Calculated properties

compound; symmetry; system; theory; remark; result
Cu2ZnGeTe3S; Cm; +1.2% uniaxial strain along [010]; PET-OMAD-S (machine-learned potential); -; "strain energy per atom 0.791 meV/atom; uniaxial stress σ (positive in tension) 0.843 GPa"
NbNi2; Fd-3m; -; HSE12; without LO-TO splitting; highest Γ-point phonon frequency 393 cm⁻¹
Pt2FeNb; P4/mmm; -; MS-B86bl; -; average volume per atom 14.5 Å³/atom
PtTaS3Se; P3m1; -; LDA; -; D(E) averaged from about 0.2 eV below to about 0.2 eV above E_F 0.363 states/eV per atom
B2 ruthenium monoaluminide; -; [001]–[110] shear strain: +1.5%; GGA-PBEsol; without LO-TO splitting; highest Γ-point phonon frequency 334 cm⁻¹
ZnMnGe; P4/nmm; -; LDA; not the ground state; magnetization M 0.67 μ_B/atom
HgRbCsTe; F-43m; -; GGA-PBEsol; -; "hole effective mass m_h* harmonically averaged over directions 0.864 mₑ; G_VRH 7.41 GPa; Hill Young's modulus E_H 19.00 GPa; elastic stiffness constant C11 20.29 GPa; elastic stiffness constant C12 11.69 GPa"
lanthanum lutetium oxide; P63/mmc; -; HSE; -; average volume per atom 16.2 Å³/atom
ZnNa2GeSeS3; Cm; in the Na2ZnSnSeS3 lattice; GGA-PBEsol; doubtful; total (electronic + ionic) dielectric constant 8.4
Pt2Au; C2/m; -; GGA-PBEsol; -; mean distance between the platinum site and the 12 closest atoms 2.808 Å
Ge3Si2C; P3m1; +1% biaxial strain parallel to (10-10); HSE; -; average volume per atom 18.4 Å³/atom
RuIrO4; Cmmm; periodic 1/1 multilayer; r²SCAN; -; "EPC constant λ 0.203; electron mean free path at room temperature 12.32 nm"
AlLa2SrO; P4/mmm; -; r²SCAN; -; ρ × λ parallel to the c axis 35.95 10⁻¹⁶ Ω m²
Sn2GePb5; Pm; -; PBEsol+SOC; -; calculated bandgap 0.00 eV
Rb2Cs2OAt2; I4/mmm; -; GGA-PBEsol; -; calculated smallest valence-to-conduction band gap at the same k-point 0.975 eV
YLiSe2; P-3m1; -; TASK; -; calculated bandgap 2.68 eV